formula & case & method & remark & effective coordination number in cation layer 7 (counted from the face with the higher vacuum level) & effective coordination number in cation layer 8 (counted from the face with the higher vacuum level) \\
\hline
free-standing Hf$_{0.5}$Zr$_{0.5}$O$_{2}$ slab (parent phase: antipolar orthorhombic Pbca, orientation: (011), cation layers: 8) & indexed on a 10.0 × 5.2 × 5.1 Å cell, Hf and Zr in alternate planes, with 6 H2O taken up on each face per 73 Å² cell & r²SCAN+rVV10 & not checked against measurements; some molecules are loosely bound and turn easily; sensitive to the arrangement of H & 6.8 & 6.5 \\